Simulation summary

r2SCAN+rVV10 gives Ba7Bi4O [C2/m] an electron mass (at 5° from a) of 0.59 m_e, an electron mass (at 5° from the normal to the ab plane) of 2.2 m_e and an electron mass (along b) of 2.2 m_e.
r2SCAN predicts that Hf2RuIr [P4/mmm, #123] has a plasma frequency of 5.21 eV, a rms Fermi velocity of 5.75 ×10⁵ m/s, a resistivity times mean free path of 11.1 ×10⁻¹⁶ Ω m², a lowest plasma frequency of 3.95 eV, a highest plasma frequency of 5.73 eV and a resistivity times mean free path along best axis of 9.08 ×10⁻¹⁶ Ω m².
r2SCAN gives SrCa2LaCo [P4/mmm, #123] a reflectance (450 nm) of 49 %, a reflectance (550 nm) of 53 %, a reflectance (633 nm) of 53 % and a reflectance (650 nm) of 54 %.
HSE06 predicts that ThSnTe3 [P21/m, #11] has a calculated least direct gap of 1.05 eV, a calculated band gap with spin-orbit coupling of 1.01 eV and a calculated least direct gap with spin-orbit coupling of 1.01 eV.